{"formula": "ordered Ga₀.₅Al₀.₅As₀.₅Sb₀.₅", "sg": "R3m", "case": "Si incorporated on the As sublattice (Si_As), +0.8% biaxial strain in the (0001) plane (indexed on the ordered cell), 1 in 7", "xc": "GGA-PBEsol", "remark": "doubtful: it includes the strain energy of another functional's geometry", "substitution energy [eV]": 1.34}
{"formula": "Ru", "sg": "Fm-3m", "case": "(111) surface, 11.0 Å film", "xc": "WC", "DOS within ~0.2 eV of EF [states/eV per atom]": 1.298}
{"formula": "Mg2SiO4", "sg": "Fd-3m", "case": "Cu substituting for Mg, 1 in 16", "xc": "r2SCANh", "theoretical maximum gap around the Fermi energy [eV]": 3.962, "theoretical energy gap between occupied and unoccupied states [eV]": 0.000, "net spin magnetic moment per cell [μB]": 1, "maximum local spin moment [μB]": 0.665, "experimental value": "undoped Mg2SiO4 (forsterite, Pnma): band gap 8.8 eV (298 K, approximate value)"}
{"formula": "Si₆C₅Ge", "sg": "R3", "case": "neutral missing C atom (v_C) (site 3 of 3), 24 atoms/cell", "xc": "GGA-PBEsol", "remark": "doubtful: the moment doesn't fit the electron count, so bands are partly filled on this k-mesh", "net spin magnetic moment per cell [μB]": 1.059, "maximum local spin moment [μB]": 0.076}
{"formula": "HfZr₂MoB₈", "sg": "Pmmm", "case": "neutral missing B atom (v_B) (site 1 of 2), 24 atoms/cell", "xc": "TPSS", "DOS within ~0.4 eV of EF [states/eV per atom]": 0.187}
{"formula": "CaMgO₄", "sg": "P2₁/c", "xc": "MACE-MPA-0 (machine-learned potential)", "Voigt–Reuss–Hill shear modulus [GPa]": 41.02, "aggregate Young's modulus Y (VRH) [GPa]": 109.6, "Poisson's ratio from the Hill-averaged bulk and shear moduli": 0.336, "longitudinal sound velocity vl (polycrystalline) [km s⁻¹]": 7.348, "speed of sound (shear waves, polycrystal) [km s⁻¹]": 3.653, "elastic Debye temperature θD [K]": 539.8}
{"formula": "ZrTiNiSi₃(010) surface", "sg": "Amm2", "case": "film 7.4 angstroms in thickness", "xc": "PET-OMat-S (machine-learned potential)", "surface formation energy [J/m^2]": 1.54}
{"formula": "TaMoSSe₃", "sg": "P3m1", "xc": "GGA-PBE", "remark": "doubtful", "DOS within ~0.4 eV of EF [states/eV per atom]": 0.373}
{"formula": "wurtzite gallium phosphide(11-20) surface", "case": "film 5.7 angstroms in thickness", "xc": "GGA-PBEsol", "mean NN distance [Å]": 2.326, "slab thickness d between the centres of the outermost atoms [Å]": 4.212, "smallest interatomic separation [Å]": 2.299}
{"formula": "Zr12MnNiTe4", "sg": "P-62m", "xc": "PET-OMat-S (machine-learned potential)", "cell volume per atom [Å3/atom]": 21.4}
{"formula": "vanadium dioxide", "case": "(100)-oriented film, roughly 11 Å in thickness, outermost O sites occupied by S", "xc": "PW91", "theoretical band-gap energy [eV]": 0.00}
{"formula": "Mg₂Sn₃O₈", "sg": "P6₃mc", "xc": "HSE06@PBE", "theoretical maximum gap around the Fermi energy [eV]": 3.931, "theoretical energy gap between occupied and unoccupied states [eV]": 3.931}
{"formula": "Bi2InSbTe6", "sg": "Cm", "case": "sheet, 1 layer", "xc": "HSE", "theoretical minimum direct band gap [eV]": 1.334}
{"formula": "In2PSb", "case": "(11-20) film, about 9 Å thick ({110} on the underlying cubic axes)", "xc": "GGA-PBEsol", "lattice parameter a [Å]": 7.562, "unit-cell parameter b [Å]": 7.602, "mean NN distance [Å]": 2.600, "out-of-plane distance between the outermost atoms [Å]": 7.680}
{"formula": "molybdenum mononitride(11-20) surface", "sg": "P6₃/mmc", "case": "film 4.3 angstroms in thickness", "xc": "GGA-PBE", "DOS within ~0.2 eV of EF [states/eV per atom]": 0.469}
{"formula": "ordered Mg₀.₅Cd₀.₅Cl₂", "sg": "C2/m", "case": "Li incorporated on the Cd sublattice (Li_Cd), site fraction 1/6", "xc": "PBE+D3(BJ)", "lattice parameter a [Å]": 11.82, "unit-cell parameter b [Å]": 3.695, "cell parameter along the c axis [Å]": 6.493, "average distance from the dopant site to its 6 nearest neighbors [Å]": 2.560, "change in average atomic volume [%]": -2.053}
{"formula": "α-manganese(II,III) oxide", "case": "N incorporated on the O sublattice (N_O), site fraction 1/16", "xc": "r²SCAN", "remark": "not the ground state; doubtful: it includes the strain energy of another functional's geometry", "substitution energy [eV]": 3.02}
{"formula": "Ba2SrCa3Hg4", "sg": "Pm", "xc": "MACE-MPA-0 (machine-learned potential)", "Voigt–Reuss–Hill shear modulus [GPa]": 9.73, "aggregate Young's modulus Y (VRH) [GPa]": 25.55, "largest normal-mode wavenumber at the simulation cell's Brillouin-zone center [1/cm]": 131.9, "energy relative to the composition-weighted average of Sr₃Ca₃Hg₄ and Ba₃Ca₃Hg₄ in their Amm2 forms [meV per atom]": 2.040}
{"formula": "D023 zirconium trialuminide", "xc": "GGA-PBE", "lattice parameter a [Å]": 4.013, "cell parameter along the c axis [Å]": 17.35, "mass density [g/cc]": 4.092, "mean NN distance [Å]": 2.839, "smallest interatomic separation [Å]": 2.838, "experimental value": "a = 4.01, c = 17.3 Å (D0_23), density 4.098 g/cm³ (X-ray density)"}
{"formula": "ordered Zr₀.₅Ti₀.₅Si(010) surface", "sg": "Pmc2₁", "case": "film 15.4 angstroms in thickness", "xc": "DFT-LDA", "remark": "doubtful: it includes the strain energy of another functional's geometry", "surface formation energy [J/m^2]": 2.76}
{"formula": "SnSi4C3Ge2", "sg": "P3m1", "xc": "GGA-PBEsol", "cell volume per atom [Å3/atom]": 15.3}
{"formula": "Mg4CdSe5", "sg": "R3m", "xc": "GGA-PBE", "bulk modulus B0 [GPa]": 45}
{"formula": "AlCu", "sg": "R-3m", "xc": "GGA-PBEsol", "DOS within ~0.4 eV of EF [states/eV per atom]": 0.336}
{"formula": "ordered Mg₀.₅Zn₀.₅Cl₂", "sg": "P2/m", "xc": "PBE+D3(BJ)", "cell volume per atom [Å3/atom]": 21.6}
{"formula": "Na₂BiSbO₄(100) surface", "sg": "C2", "case": "film 14.7 angstroms in thickness", "xc": "PBE+D3", "remark": "doubtful: it includes the strain energy of another functional's geometry", "surface formation energy [J/m^2]": 0.66}
{"formula": "silver chloride", "case": "(001)-oriented film, roughly 11 Å in thickness, outermost Ag sites occupied by K", "xc": "PBE0@PBE", "ionization potential [eV]": 4.53}
{"formula": "Ba₂LaCu₂TaO₈", "sg": "P4/mmm", "case": "neutral H in an interstitial position (Hᵢ), 28 atoms/cell", "xc": "GGA-PBEsol", "maximum host-atom displacement [Å]": 0.143}
{"formula": "ordered NiGe₀.₅Si₀.₅(010) surface", "sg": "Pmc2₁", "case": "film 17.2 angstroms in thickness", "xc": "GGA-PBE", "mean NN distance [Å]": 2.308, "slab thickness d between the centres of the outermost atoms [Å]": 15.71, "smallest interatomic separation [Å]": 2.230}
{"formula": "ditantalum boride(001) surface", "sg": "Pbcn", "case": "film 5.6 angstroms in thickness", "xc": "GGA-PBEsol", "mean NN distance [Å]": 2.219, "slab thickness d between the centres of the outermost atoms [Å]": 3.409, "smallest interatomic separation [Å]": 2.203}
{"formula": "NbMoN₂", "sg": "P3m1", "case": "neutral missing Mo atom (v_Mo) (site 2 of 2), 32-atom supercell, referenced to the pure elements", "xc": "r²SCAN", "formation energy E_f [eV]": 0.77}
{"formula": "MnFeCo₂(010) surface", "sg": "Immm", "case": "film 6.1 angstroms in thickness", "xc": "GGA-PBEsol", "DOS within ~0.2 eV of EF [states/eV per atom]": 1.043, "spin polarisation of the electronic states near the Fermi level [%]": -51.06, "maximum local spin moment [μB]": 3.502}
{"formula": "ordered Ge₀.₇Si₀.₃", "sg": "Cm", "case": "In incorporated on the Si sublattice (In_Si) (site 3 of 3), site fraction 1/9", "xc": "optB88-vdW", "theoretical energy gap between occupied and unoccupied states [eV]": 0.000}